DFT results

InAg3Ba4 (space group Pmm2) by DFT-r2SCAN → r2SCAN resistivity of a square wire of width 8 nm at room temperature, including any spin-orbit correction 63.4 micro-ohm cm, τ_Drude(300 K) 10.8 fs, phonon-limited resistivity at 77 K from the Ziman formula (r2SCAN, including any spin-orbit correction) 16.49 micro-ohm cm, r2SCAN plasma frequency 2.53 eV, (1/ρ)(dρ/dT) of the phonon-limited resistivity at room temperature in r2SCAN with any SOC correction 0.338 % per K, ratio of worst-direction to best-direction resistivity in r2SCAN, after any SOC correction 4.43